Simulation summary

tetragonal Y2TiIr4Ge3 (#115) by r²SCAN → formation enthalpy -0.91 eV/atom